According to rev-vdW-DF2, the HCl(a) → Cl(a) + H(a) dissociation step on the Al/Ru-terminated RuAl(110) facet (remark: the saddle is mainly another motion than the bond's breaking) has a TS Cl···H distance (bond cleavage) of 1.32 Å, a modulus of the imaginary harmonic frequency of the transition structure on a rigid slab of 244 cm⁻¹, a total net Bader charge of the adsorbed species in the TS geometry of 0.00 e and a ZPVE correction to the forward barrier height of -0.03 eV.